Simulation summary

According to r2SCAN+rVV10, a 5-layer stack of BN in Ab Bc Ab Ca Ac stacking (site letters run upward through the stack, cations lowercase and anions uppercase) has a lattice constant (fixed at the lone layer's) of 2.498 Å.

At the harmonic transition-state theory on r2SCAN+rVV10//rev-vdW-DF2 level, the reaction C2H4* → 2 CH2* on Si-terminated hexagonal MoSi2(10-11) (remark: the same calculation in rev-vdW-DF2 missed its lab check on barriers; a much lower path may exist) shows a log10 of the forward rate constant in s⁻¹ (200 °C) of -3.7, a log10 of the forward rate constant in s⁻¹ (300 °C) of -0.8, a log10 of the forward rate constant in s⁻¹ (400 °C) of 1.3, a log10 of the backward rate constant in s⁻¹ (300 °C, per site at unit coverages) of -3.2 and a log10 of the reaction probability per collision from the gas (300 °C) of -3.5.

According to binary-encounter-Bethe (BEB) theory on Hartree-Fock orbitals with an ωB97M-V threshold, gaseous HfCl3(OEt) (name: trichloro(ethoxo)hafnium) (remark: not checked against measurements; Hartree-Fock's electronic state may differ from DFT's) has a total electron-impact ionization cross section at 12 eV of 0.275 Å², a total electron-impact ionization cross section at 15 eV of 1.99 Å², a total electron-impact ionization cross section at 20 eV of 6.53 Å², a total electron-impact ionization cross section at 30 eV of 12.8 Å², a total electron-impact ionization cross section at 50 eV of 18.0 Å² and a total electron-impact ionization cross section at 70 eV of 19.2 Å².

According to rev-vdW-DF2//r2SCAN+rVV10, the reaction H(surface) + 1/2 F2(g) → F(surface) + 1/2 H2(g) on 4H-SiC(0001), with one H on each top Si atom, after replacing 6.1 H per nm² by F (A = 0.98 nm² per surface cell) (remark: r2SCAN+rVV10 missed its lab check on metals; on the hexagonally stacked one of this polytype's two terraces) has a mean reaction energy (from zero up to this coverage) of -3.97 eV.

According to HSE06 on r2SCAN geometries, an H atom (neighbours In at 1.78 Å (which has 5 O), Zn at 1.89 Å (3 O); nearest O at 2.53 and 2.66 Å) at an O vacancy holding two H (charge 0; as two H on metals; the missing O was bonded to 2 In and 1 Ga; nearest metals Ga at 1.8 Å, In at 2.3 Å, Zn at 2.8 Å, In at 2.9 Å and Zn at 3.5 Å) in amorphous InGaZnO4 (cooled at 270 K/ps) (remark: such values missed their lab check, which had only other elements; a learned potential made the glass; includes a lasting rearrangement of the glass) has a quadrupole coupling C_Q of ²H of 0.063 MHz and a field-gradient asymmetry η of 0.13.

According to HSE06-D3(BJ)//r2SCAN+rVV10 with a CCSD(T) cluster correction, the etch step (*O)2(*S)SiF + HF(g) → (*O)2SiF2 + *SH (HF breaking the Si-S back bond; S in place of one of the site's O neighbours) on α-cristobalite SiO2(101) with 4.9 single silanols per nm² (1.63 nm² cell) (remark: not checked against measurements) has an adsorption energy before reaction (negative if bound) of -0.69 eV and a reaction energy (from the separated reactants to the product) of -0.12 eV.

At the ωB97X-D3(BJ) level, the transition state of the gas-phase reaction Ru(C2H5)Cp(CO) + Si(OH)(NH2)3 → RuH(OSi(NH2)3)(C2H5)Cp(CO) (singlet path; second reactant: a molecular model of a silanol on nitride; surface modeled: silicon nitride) shows a H-O distance (breaking bond) of 1.46 Å, a H-O Mayer bond order (breaking bond) of 0.21, a Ru-H distance (forming bond) of 1.59 Å, a Ru-H Mayer bond order (forming bond) of 0.64, a Ru-O distance (forming bond) of 2.12 Å and a Ru-O Mayer bond order (forming bond) of 0.45.

According to r2SCAN+rVV10//rev-vdW-DF2, COH* → OH* + C* on Ni(111) (remark: the same calculation in rev-vdW-DF2 missed its lab check) has an activation barrier from the adsorbed reactant of 1.74 eV.

According to r2SCAN, a freestanding 0.75 nm thick membrane with (101) surface orientation, made of intermetallic CuAl₂ (#140) (atomic layers: 12, termination: Al on Cu (both surfaces), as-cut outer layer spacing: 0.34 Å, adsorbate: H (ordered, top surface, 4.3 atoms/nm²), temperature: 300 K, current direction: [11̄1̄], projection: atomic spheres) has a share of the ballistic conductance (layer 6 from the top, Al) of 5.7 %, a share of the ballistic conductance (layer 7 from the top, Al) of 5.5 %, a share of the ballistic conductance (layer 8 from the top, Cu) of 15.1 %, a share of the ballistic conductance (layer 9 from the top, Al) of 5.4 %, a share of the ballistic conductance (layer 10 from the top, Al) of 5.7 % and a share of the ballistic conductance (layer 11 from the top, Cu) of 15.7 %.

According to PBEsol, CsCl-type LuPd (remark: not checked against measurements; the phonons aren't converged) has an electron-phonon coupling constant λ of 0.286, a transport electron-phonon coupling constant λ_tr of 0.346 and a logarithmic average phonon energy ω_log of 9.22 meV.

According to r2SCAN+rVV10, a single H adatom on monolayer WSe2 has a distance to the nearest Se atom (at the easiest hop's saddle) of 1.76 Å, a height above the clean surface's outermost atom (at the easiest hop's saddle) of -0.30 Å, a Bader charge (at the easiest hop's saddle) of -0.07 e and a magnitude of its Hirshfeld spin moment (at the easiest hop's saddle) of 0.02 μB.

At the r2SCAN level, vanadium incorporated on the silicon sublattice in β-Si₃N₄ (#176) (lowest-energy configuration for each charge state) (remark: not checked against measurements) shows a relaxation volume (charge 0) of 5.9 Å³.

According to r2SCAN+rVV10, Ni on Pd's site in free-standing monolayer PdS2 (pentagonal) (remark: a lower bound, as the guest's own compounds aren't counted; not checked against measurements) has a formation energy when neutral (S-rich, with Ni from fcc Ni) of -0.56 eV and a formation energy when neutral (Pd-rich, with Ni from fcc Ni) of 0.08 eV.

According to B3LYP-D4/C-PCM, the aqueous cleavage of the In-O bond of In(OH)2(H2O)-OSn(OH)3 (a cluster model of an oxide of In, Ga, Zn or Sn, such as IGZO or ITO) by HF (3 added explicit waters, c(etchant) = 1 mol/L, via initial addition of the new group to the metal) (remark: this method missed its lab check; the metal has fewer neighbors than in many solids, so may react far more easily than its film; the metal may hold too few waters; ωB97M-V's barriers on metals are below measured ones; forms with a further bridge, which can be much lower, were left out) has a Gibbs energy rise at 25 °C (between the two points that set ωB97M-V's barrier) of 46.2 kJ/mol.

According to r2SCAN, interstitial boron (Bᵢ) in cuprite (Cu₂O) (remark: this charge state isn't settled) has a distance from the B atom to its nearest neighbour, O (charge +1) of 1.29 Å and a distance from the B atom to its nearest neighbour, O (charge 0) of 1.34 Å.

According to HSE06, a Si atom (bonded to 1 O at 1.66 Å and 3 Si at 2.33 to 2.45 Å; 0.6 Å into the Si from the Si/SiO2 interface at the channel's upper face) in a stack of Al₂O₃/SiO₂ (IL)/Si(001) (remark: one small model of the interface) has an intrinsic-atomic-orbital (IAO) charge of Si (ground state) of 0.58 e.

According to ωB97M-V//ωB97X-D3(BJ) (ωB97X-V for some structures), the gas-phase reaction MoOCl4 + SiH3OH → Mo(OSiH3)(OH)Cl4 (second reactant: a molecular model of a lone silanol, in its smallest model; surface modeled: silica) (remark: not checked against measurements) has an activation enthalpy at 298 K (from separated reactants, singlet path) of 104.5 kJ/mol.

At the B2GP-PLYP-D3(BJ)//ωB97X-D3(BJ) level, the gas-phase dissociative electron attachment e⁻ + GeH2(NMe2) → GeH(NMe2) + H⁻ (remark: not checked against measurements) shows a thermochemical threshold energy at 0 K of 1.11 eV.

At the r2SCAN level, the intrinsic-type stacking fault on the (111) plane of zinc sulfide (ZnS) (#216) (p = 10×10²⁰ cm⁻³) shows an expansion normal to the fault of 0.021 Å.

According to r2SCAN, Hf₀.₅Zr₀.₅O₂:Mn (Pca2₁, 6.25% cation-site substitution, 3.12% of O sites vacant for charge balance) (σ = 0, Hf₁₅Zr₁₅Mn₂O₆₂ SQS (one configuration), lowest path found for P reversal of 32 f.u., no constraint on the path) (remark: not checked against measurements) has a switching barrier of 37.4 meV per formula unit.

According to r2SCAN with HSE06 band edges, indium incorporated on the tantalum sublattice (InTa) in LiNbO3-type LiTaO₃ (remark: a further charge may be stable) has a highest stable charge of 2 e and a lowest stable charge of -2 e.

At the rev-vdW-DF2 level, the band of the Ge-H stretch of GeH bonded to Ge and two Si (one mode per cell) at the reacting site after the step GeH4(g) → GeH3* + H* (at the two atoms of one dimer (bare Ge and bare Ge)) on (001) face of silicon (2×1 structure, rest of the surface covered with H) (A_cell = 2.4 nm²) (remark: not checked against measurements; the product may have lower forms) shows an infrared intensity (per cell, field normal to the surface) of 20 km/mol.

At the r2SCAN level, an O atom (bonded to 1 In, 1 Ga and 1 Zn at 1.85 to 2.08 Å) (the higher in coupling of 2 such) in amorphous In-Ga-Zn oxide (In:Ga:Zn = 3:1:2) (defect-free, quenched sample 6) (remark: such values missed their lab check; a learned potential made the glass) shows a quadrupole coupling C_Q of ¹⁷O of 5.11 MHz and a field-gradient asymmetry η of 0.73.

According to r2SCAN-D4//ωB97X-D3(BJ), gaseous Re(O)Me (name: methyloxorhenium) (remark: not checked against measurements; a ground state's spin is unsure) has an adiabatic ionization energy of 8.18 eV, an adiabatic electron affinity of 0.96 eV and an anion vertical detachment energy of 1.17 eV.

At the transition-state theory on PBEsol with r2SCAN+rVV10's prefactor level, a single Zr adatom on Mo(110) (remark: the same calculation in r2SCAN+rVV10 missed its lab check on barriers) shows a rate per path of hopping in the easiest direction (25 °C) of 2.4e+07 s⁻¹, a rate per path of hopping in the easiest direction (100 °C) of 2.3e+08 s⁻¹, a rate per path of hopping in the easiest direction (250 °C) of 2.9e+09 s⁻¹ and a rate per path of hopping in the easiest direction (400 °C) of 1.2e+10 s⁻¹.

According to PBEsol on HSE06 geometries, interstitial hydrogen next to a silicon vacancy (Hᵢ–V_Si) in zinc-blende Si₀.₅Ge₀.₅ (#216) (an ordered alloy, charge 0, spin 1/2, about Cs symmetry, nucleus: Si with 4 Ge at 2.40 Å, 6.05 Å from the atom with the most spin) (remark: the isotropic part lacks core polarization) has an isotropic ²⁹Si hyperfine coupling a of -12.9 MHz and an axial ²⁹Si hyperfine coupling b (A∥ = a + 2b) of -1.79 MHz.

According to ωB97X-D3(BJ), gaseous WCl5(NHMe)⁺ (doublet, cation of: pentachloro(methylamido)tungsten) (remark: the ion is at best metastable) has a shortest W-Cl distance (center to ligand) of 2.191 Å, a longest W-Cl distance (center to ligand) of 2.254 Å, a W-N distance of 2.214 Å, a smallest Cl-W-Cl angle of 89 degrees, a largest Cl-W-Cl angle of 164 degrees and a smallest Cl-W-N angle of 81 degrees.

According to r2SCAN+rVV10, an isolated slab with 6 metal-atom layers built from bulk ferroelectric Pca21 Hf₀.₅Zr₀.₅O₂ in the (100) orientation (polar axis c, Hf and Zr in alternate planes, 1×2 cell, bare, doped with 1 Si for Hf per 51 Å² cell, dopants in the outermost cation layer at the face with the lower vacuum level before doping) (remark: not checked against measurements; the doped film is only metastable) has a solution energy (taking up α-cristobalite and giving off monoclinic HfO2) of -0.189 eV per Si and a change on doping in the vacuum-level step (face with the higher vacuum level before doping minus face with the lower vacuum level before doping) of 0.06 eV.

At the PBE0-D3(BJ)//ωB97X-D3(BJ) level, gaseous TaCl(OH) (name: chloro(hydroxo)tantalum) (remark: the doublet is spin-contaminated, so the true gap may differ much; a ground state's spin is unsure) shows an electronic energy of the doublet relative to the quartet of 0.18 eV.

According to r2SCAN+rVV10, dysprosium-doped wurtzite AlN (25% of cation sites) (fully relaxed, single Al₃₆Dy₁₂N₄₈ SQS) has a density of 5.194 g/cm³, an effective polar phonon frequency (perpendicular to c) of 569 cm-1 and an effective polar phonon frequency (along c) of 485 cm-1.

According to LAK on r2SCAN geometries, an O atom (bonded to 3 Ga at 1.81 to 1.93 Å) in a-In-Ga-O (cation ratio In:Ga = 1:2) (quenched structure 2, no defects) (remark: such values missed their lab check; a learned potential made the glass) has a quadrupole coupling C_Q of ¹⁷O of 4.79 MHz.

At the HSE06 on r2SCAN geometries level, a Zn atom (bonded to 4 O; 3.30 Å from the defect) at interstitial H (charge -1; as H on metal; nearest metals Ga at 1.6 Å, Ga at 2.2 Å, Ga at 3.0 Å, Zn at 3.1 Å and Zn at 3.3 Å) in a-Ga-Zn-O (cation ratio Ga:Zn = 1:1) (remark: such values missed their lab check; a learned potential made the glass; usually not the lowest form at this charge; the sign means little, as η is near 1) shows a quadrupole coupling C_Q of ⁶⁷Zn of -19.7 MHz.